First-principles data

With DFT (PBEsol), we obtain for Pt3Ni4Cu (I4/mmm) (at 15 GPa) a volume of 12 Å³/atom.
Calculations on CaMgV4O10 (Amm2) with HSE06 hybrid DFT yield a net moment of 0.2 μB/atom.